First-principles data

formula & symmetry & system & theory & remark & largest local spin magnetic moment μ$_{spin}$ [μ_B] \\
\hline
Cr$_2$Ag$_2$SiS$_6$ (010) surface & C2/m & 5.1 Å thick film & WC & not the ground state & 3.144 \\
CuMg$_2$As$_2$O$_8$ & P-1 & - & r2SCAN+rVV10 & - & 0.700 \\
Bi$_2$HoO$_4$Cl & P4/mmm & - & DFT-PBEsol & - & 3.855 \\
cesium ruthenium oxide Cs$_4$RuO$_4$ & I4/m & - & DFT-PBEsol & not the ground state & 1.048 \\